Calculated properties

At the DFT-PBEsol level, CuNiSi₄ [P4/mmm] shows a ρ of 4.68 g/cm3, an energy above the lowest-energy combination of other phases of 101 meV/atom and a DOS at EF of 0.36 per eV per atom.
At the r2SCAN+rVV10 level, BaCaCdSb2 [Cmc21] shows a net magnetization of 0.00 μB per atom.
At the DFT-r2SCAN level, AgCs₃(110) [Cmcm] shows a surface energy of 0.06 J/m^2.
At the r2SCAN+rVV10 level, Ca₄Sb₂S(211) [I4̄2d] shows a surface energy of 0.78 J/m^2.
According to r2SCAN+U+rVV10, Cu(BF4)F [P21/c] (remark: without LO-TO splitting) has an ω_max(Γ) of 1181 cm⁻¹.
According to DFT-r2SCAN, ordered Ge₀.₅Si₀.₅O₂ [Cmmm] (temperature: 300) has a lattice thermal conductivity along the most conductive direction at room temperature (BTE, r2SCAN) of 68.69 W/(m K), a lattice contribution to the thermal conductivity at room temperature (directional average, single isotope per element, r2SCAN + BTE) of 55.05 W/(m K), a four-phonon (4ph) share of scattering among the phonons responsible for heat transport at room temperature from the Peierls–Boltzmann equation in r2SCAN of 2.2 %, a cutoff MFP giving half of the total lattice thermal conductivity at room temperature by the BTE with the r2SCAN meta-GGA of 64.0 nm, an aa component of the lattice thermal conductivity tensor at room temperature (BTE with r2SCAN force constants) of 48.35 W/(m K) and a lattice thermal cond. κ_latt ∥ b (T = 300 K, r2SCAN, Boltzmann eq.) of 40.88 W/(m K).
According to r2SCAN+rVV10, CsKAl2O4 [Pbca] has a K0 of 77 GPa.
At the DFT-r2SCAN level, Ta₂O₃F₃ [Pmna] (remark: the magnetic order is undecided) shows a net magnetization of 0.00 μB per atom.
At the Boltzmann equation in r2SCAN level, CoTiLiSi [F4̄3m] (temperature: 300) shows an average κL at room temperature (BTE, r2SCAN) of 32.65 W/(m K), a lowest principal lattice thermal conductivity at room temperature from the phonon Boltzmann equation with r2SCAN force constants of 32.65 W/(m K), a ratio of maximum to minimum directional lattice thermal conductivity at room temperature from the Boltzmann transport equation with the r2SCAN functional of 1.00, a mean ratio of phonon line width to phonon frequency at room temperature (DFT-BTE, r2SCAN) of 0.40 % and a proportion of κL due to wave-like phonon tunnelling at room temperature (Boltzmann equation, r2SCAN) of 0.00 %.
At the DFT-r2SCAN level, SnYSe₃ [Imm2] shows a calculated band-gap energy of 0.00 eV.
At the DFT-r2SCAN level, Mo₂Ta(213̄0) [P3̄m1] shows a surface energy of 3.16 J/m^2.
At the DFT-r2SCAN level, WInO₄ [Pmn2₁] (without spin polarization) shows a ΔHf of -2.03 eV per atom.
According to DFT-r2SCAN, TiAlO₃ [R32] has a largest local moment of 0.66 Bohr magnetons, a saturation magnetization of 0.25 T and a FM stabilisation energy against the most favourable competing order of 34 meV per magnetic atom.
According to r2SCAN+rVV10, GaSeCl(112̄1) [P3m1] has a surface energy of 0.44 J/m^2.
According to DFT-r2SCAN, Sr₂LiGe₆ [Amm2] has a ρ of 5.08 g/cm3, an energy above the lowest-energy combination of other phases of 174 meV/atom, a cohesive energy of 3.45 eV per atom and a DOS at EF of 0.36 per eV per atom.
According to DFT-PBEsol, VTiC₂ [I4₁/amd] has a net magnetization of 0.00 μB per atom.
At the r2SCAN+U level, WSnO₄ [P2₁3] shows a ΔHf of -1.93 eV per atom. As measured, WSnO4 (phase not stated) has a formation enthalpy of -1163 kJ/mol (298 K).
According to DFT-HSE06, ordered BaIn₂As₀.₂₅P₁.₇₅ [P3m1] has a calculated band-gap energy of 0.70 eV.
According to r2SCAN+rVV10 with the gap of HSE06, with independent particles, chalcopyrite MnGeAs₂ has an Im(ñ) of the film at 365 nm of 1.90 and a real part of the film's complex refractive index at 365 nm of 3.71.
According to DD-RSH-CAM with spin-orbit coupling, NbTlO₂F₂ [Pc] has an offset of the lowest direct gap above the band gap calculated with DD-RSH-CAM of 0.01 eV.
At the DFT-r2SCAN level, CuLiSb₂Te₄ [R3m] shows a volume per atom of 28.8 Å³/atom.
According to r2SCAN+rVV10, from the optical spectrum, K₃C₄S [R3̄m] has an intraband plasma energy ħω_p of 2.49 eV.
At the DFT-r2SCAN level, AgMg₂B₃ [P3̄m1] shows a shear modulus μ of 82 GPa and a modulus of elasticity of 200 GPa.
According to DFT-HSE06, VGaO₄ [P1̄] has a calculated band-gap energy of 3.37 eV.